DFT results

Formula; Space group; Theory; Reflectance at a wavelength of 450 nm [%]; Reflectance at a wavelength of 550 nm [%]; Reflectance at a wavelength of 633 nm [%]; Reflectance at a wavelength of 650 nm [%]
Mg5Pd2In5; C2/m; r²SCAN; 73; 76; 77; 77